Compound  Space group  Functional  V/N [Å³/atom]
Ga$_{2}$PN  P$\bar{4}$m2  optB88-vdW  16